Simulation summary

With DFT-r2SCAN, we obtain for LiAg3PbTiO6 (space group C2) a net magnetic moment of 0.00 μB/atom.
With r2SCAN+rVV10, we obtain for Rb3HTe (space group Pm-3m) a net magnetic moment of 0.00 μB/atom.
Calculations on MgZr2O5 (space group Cmcm) with DFT-HSE06 yield a calculated band gap of 6.10 eV.
With DFT-HSE06, we obtain for beta-VO(PO4) a calculated band gap of 3.29 eV.
With r2SCAN+rVV10, we obtain for Mg4SnAs4 (space group P-43m) a formation energy of -0.42 eV/atom.
With r2SCAN+rVV10, we obtain for Cs2TcO3F3 (space group P6_3mc) a density of 4.67 g/cm³, an energy above competing phases of -75 meV/atom and a cohesive energy of 4.55 eV/atom.
With r2SCAN+rVV10, we obtain for a scheelite-type HfGeO4(001) slab a semilocal electron affinity of 3.07 eV and a semilocal ionisation energy of 8.09 eV.
Calculations on Ta2N (space group P-31m) with DFT-r2SCAN yield a bulk modulus of 302 GPa. Measurements on Ta2N (phase not stated) find a bulk modulus of 360 GPa.
With r2SCAN+rVV10, we obtain for Na2MgSnSe4 (space group I-42m) a shear modulus of 11 GPa and a Young's modulus of 29 GPa.
Calculations on CsAg2I3 (space group Cmcm) with DFT-r2SCAN yield a calculated band gap of 2.81 eV.
With DFT-r2SCAN, we obtain for Ti4WB2HTe (space group I4/mcm) a net magnetic moment of 0.00 μB/atom.
Calculations on LiCuAl2S4 (space group P2_1) with DFT-r2SCAN yield an electrons' distance to the next band at their edge of 0.20 eV, a holes' least distance to the next band, among the states near their edge of 0.06 eV, a hole mass in the lightest direction of 1.38 mₑ, a hole mass in the heaviest direction of 12.74 mₑ, a distance from the holes' edge to the other spin's of 0.00 eV and a holes' distance to the next band at their edge of 0.20 eV.
With a learned potential, on slabs that it relaxed and DFT didn't, we obtain for CdIn6SnP8 (space group F-43m) a mean surface energy of the equilibrium shape, from slabs that a learned potential relaxed and DFT didn't of 0.85 J/m², a share of the equilibrium shape on its main form of face, from slabs that a learned potential relaxed and DFT didn't of 90 %, a flatness of the equilibrium shape, from slabs that a learned potential relaxed and DFT didn't of 1, an elongation of the equilibrium shape, from slabs that a learned potential relaxed and DFT didn't of 1 and a sphericity of the equilibrium shape, from slabs that a learned potential relaxed and DFT didn't of 0.93.
Calculations on a MgGeO3(100) slab (space group C2/m) with DFT-r2SCAN yield a surface energy of 0.43 J/m2.
With RPBE, we obtain for the (100) surface of CoPd5Te4 (space group C2) (remark: relaxed again to a volume 9% larger than its try's) an adsorption energy of H by RPBE of 0.11 eV.
With DFT-r2SCAN, we obtain for a VFeOsAl(110) slab (space group F-43m) (spin-restricted) a work function of 4.82 eV.